YMn6Al6 (space group Immm, orthorhombic) / DFT-PBE / largest spin moment on one atom: 1.890 μB
Mn$_{5}$SbO$_{12}$ (space group #12), +3.6% biaxial strain in the (001) plane / PBE+D3(BJ) / largest spin moment on one atom: 2.923 μB / mean in-plane stress, positive in tension: 12.04 GPa
TbP (space group #139) / DFT-PBE / largest spin moment on one atom: 5.781 μB [observed: TbP (NaCl type): ordered moment 6.2 μB (for Tb, low temperature, neutron diffraction)]
MgMnTe$_{2}$ (space group #115) / PBE0 / largest spin moment on one atom: 4.463 μB
Hf$_{2}$TiVO$_{8}$ (space group #10) / rSCAN / largest spin moment on one atom: 1.020 μB
GeCrTe$_{3}$, isolated sheet / DFT-PBEsol / largest spin moment on one atom: 3.073 μB
Sr$_{4}$Fe$_{6}$SeO$_{16}$ (space group #42) / DFT-r2SCAN / largest spin moment on one atom: 3.970 μB
Y$_{5}$Co$_{2}$Sb (space group #140) / DFT-PBE / largest spin moment on one atom: 0.010 μB